Calculated properties

Ir substituting for Ru in amorphous Ru37Ta37N26 (mean over sites) was studied in PBEsol on r2SCAN geometries (remark: not checked against measurements; a learned potential made the glass; only 2 sites gave a value; sites were chosen for an easy hop of the host's atom), where its barrier to hop into a neighbouring Ru vacancy equals 1.55 eV. Within r2SCAN meta-GGA, Cu substituting for Ru in amorphous Ru37Ta37N26 (mean over sites) (remark: not checked against measurements; a learned potential made the glass; only 2 sites gave a value; sites were chosen for an easy hop of the host's atom) is found to have a barrier to hop into a neighbouring Ru vacancy of 0.78 eV.